Q: What does DFT-PBEsol give for Gd1 La1 O2 in C2/m?
A: The density of states within about 0.4 eV of the Fermi energy is 0.507 states/eV per atom, the electron spin polarization in an energy window around EF is -27.47 % and the maximum site-projected spin moment is 6.787 μ_B.

Q: What does WC give for Al1 Au2 Cu9 in P-3m1?
A: The density of states within about 0.4 eV of the Fermi energy is 0.302 states/eV per atom.

Q: What does LAK give for Al4 As1 Ga2 N5 in Cm?
A: The density of states within about 0.4 eV of the Fermi energy is 0.025 states/eV per atom.

Q: What does HSE12s give for As1 Sb1 Se1 Y3 in C2?
A: The density of states within about 0.4 eV of the Fermi energy is 0.263 states/eV per atom and the mixing enthalpy with respect to Immm Y3Sb2Se and Immm Y3As2Se is 16.78 meV per atom.

Q: What does optB86b-vdW give for Mg3 Pb4 S7 in R-3m (uniaxial strain ε = +1.5% along [0001])?
A: The density of states within about 0.4 eV of the Fermi energy is 0.046 states/eV per atom.

Task: estimate the PBEsol+SOC result for MoWCo6 in Cmmm.
Answer: density of states within about 0.4 eV of the Fermi energy 1.119 states/eV per atom, maximum site-projected spin moment 0.937 μ_B, highest atom-resolved orbital moment mL in absolute value 0.058 μ_B and mixing enthalpy with respect to I4/mmm MoCo3 and I4/mmm WCo3 0.016 meV per atom

Task: estimate the DFT-HSE06 result for Hf1 Pt10 Ta1 in C2/m (-2% biaxial strain parallel to (001)).
Answer: density of states within about 0.4 eV of the Fermi energy 0.542 states/eV per atom and mean in-plane stress σ∥ (positive = tensile) -5.801 GPa

Task: estimate the DFT-PBEsol result for TiNiB4 in Cmmm.
Answer: density of states within about 0.4 eV of the Fermi energy 0.312 states/eV per atom, G_VRH 121.4 GPa, E_VRH 314.1 GPa, ν_VRH 0.293, vL (polycrystal) 8.991 km s⁻¹ and transverse wave speed cT in a polycrystalline solid 4.861 km s⁻¹

Task: estimate the SCAN+rVV10 result for Bi3 Ga4 In2 P3 in P3m1.
Answer: density of states within about 0.4 eV of the Fermi energy 0.139 states/eV per atom

Task: estimate the DFT-HSE06 result for C6 Mo1 Nb1 W4 in P-6m2.
Answer: density of states within about 0.4 eV of the Fermi energy 0.207 states/eV per atom

Task: estimate the DFT-PBEsol result for Zr5ScRu2Pt4 in I4mm.
Answer: density of states within about 0.4 eV of the Fermi energy 0.713 states/eV per atom, highest Gamma-point phonon wavenumber of the calculated cell 256.1 cm-1 and mixing enthalpy with respect to P4/mmm Sc3RuPt2 and P4/mmm Zr3RuPt2 -1.935 meV per atom

Task: estimate the DFT-HSE06 result for Hf1 Mo1 Nb2 in Cmmm.
Answer: density of states within about 0.4 eV of the Fermi energy 0.902 states/eV per atom

Q: What does optB86b-vdW give for As5 In6 Sb1 in Cm?
A: The density of states within about 0.4 eV of the Fermi energy is 0.085 states/eV per atom.

Task: estimate the AM05 result for Ag1 Au3 Cu2 in C2/m.
Answer: density of states within about 0.4 eV of the Fermi energy 0.269 states/eV per atom

Q: What does DFT-r2SCAN give for K2AuBr3Cl in Amm2 (remark: doubtful: a missing or small moment may come from starting with too little spin, or none)?
A: The density of states within about 0.4 eV of the Fermi energy is 0.313 states/eV per atom.

Q: What does optB88-vdW give for Li2CaLa3Co3Cu3 in C2?
A: The density of states within about 0.4 eV of the Fermi energy is 0.659 states/eV per atom.

Task: estimate the vdW-DF-cx result for Nb3 O8 W1 in Pm-3m (under uniaxial strain of +2.4% in the [111] direction, other dimensions fixed).
Answer: density of states within about 0.4 eV of the Fermi energy 1.096 states/eV per atom, E_strain 5.868 meV per atom and uniaxial stress (tension positive) 8.290 GPa

Task: estimate the DFT-r2SCAN result for Co3 Mn2 Ni3 Pt3 W1 in P-1.
Answer: density of states within about 0.4 eV of the Fermi energy 0.582 states/eV per atom, electron spin polarization in an energy window around EF -15.73 %, highest Gamma-point phonon wavenumber of the calculated cell 273.3 cm-1, maximum site-projected spin moment 3.861 μ_B and mixing enthalpy with respect to Pmmm MnCoPtNi and Pmmm WCoPtNi -53.81 meV per atom

Q: What does r²SCAN+SOC give for C2 Ti1 V2 in C2/m?
A: The density of states within about 0.4 eV of the Fermi energy is 0.416 states/eV per atom.

Task: estimate the DFT (LDA) result for Cd1 In2 Pd9 in P-3m1.
Answer: density of states within about 0.4 eV of the Fermi energy 0.820 states/eV per atom and mixing enthalpy with respect to Pm-3m Pd3In and Pm-3m Pd3Cd 2.088 meV per atom

Task: estimate the DFT-PBEsol result for Cr2 Ge3 Sn1 in Amm2 (remark: doubtful: it relaxed to a cell whose proportions differ from the given one's by over 8%).
Answer: density of states within about 0.4 eV of the Fermi energy 0.441 states/eV per atom, G_VRH 95.14 GPa, E_VRH 233.2 GPa, highest Gamma-point phonon wavenumber of the calculated cell 281.6 cm-1, mixing enthalpy with respect to I4/mmm CrSn2 and I4/mmm CrGe2 53.03 meV per atom and ν_VRH 0.226

Task: estimate the HSE12s result for Ba2 Br5 in Ibam (-2.25% biaxial strain parallel to (001)).
Answer: density of states within about 0.4 eV of the Fermi energy 0.183 states/eV per atom, E_strain 5.876 meV per atom and mean in-plane stress σ∥ (positive = tensile) -1.337 GPa

When Mn1 Pt1 (P4/mmm) is measured, the ordered moment is 4.3 μB (for Mn, neutron diffraction).
Q: What does WC give for Mn1 Pt1 in P4/mmm?
A: The density of states within about 0.4 eV of the Fermi energy is 0.555 states/eV per atom and the maximum site-projected spin moment is 3.683 μ_B.

Q: What does DFT-r2SCAN give for monoclinic V6C5 in C2/m?
A: The density of states within about 0.4 eV of the Fermi energy is 0.464 states/eV per atom.

Q: What does LAK give for ZrTi7C2N2 in Imm2?
A: The density of states within about 0.4 eV of the Fermi energy is 0.513 states/eV per atom.

Q: What does r²SCAN+SOC give for As1 Cd1 Ge1 P1 Pb1 in P1?
A: The density of states within about 0.4 eV of the Fermi energy is 0.105 states/eV per atom.

Q: What does PBEsol+SOC give for Co6 Ga1 Pb4 Zn1 in P6/mmm?
A: The density of states within about 0.4 eV of the Fermi energy is 1.166 states/eV per atom, the maximum site-projected spin moment is 0.868 μ_B and the highest atom-resolved orbital moment mL in absolute value is 0.100 μ_B.

Q: What does DFT-r2SCAN give for Mn1 V1 Zr2 in R-3m?
A: The density of states within about 0.4 eV of the Fermi energy is 1.153 states/eV per atom, the electron spin polarization in an energy window around EF is -22.71 % and the maximum site-projected spin moment is 3.970 μ_B.

Q: What does DFT-r2SCAN give for O4 W1 Y1 in C2/c?
A: The density of states within about 0.4 eV of the Fermi energy is 0.436 states/eV per atom.

Task: estimate the HSEsol result for C2 N4 Nb1 Ta5 in Amm2.
Answer: density of states within about 0.4 eV of the Fermi energy 0.178 states/eV per atom

Task: estimate the SG4 result for Hf2W3VC6 in P3m1.
Answer: density of states within about 0.4 eV of the Fermi energy 0.398 states/eV per atom

Task: estimate the r²SCAN+D3(BJ)-ATM+SOC result for Ti2ZnAl3 in P63/mmc (on the lattice of Sc2ZnAl3).
Answer: density of states within about 0.4 eV of the Fermi energy 0.654 states/eV per atom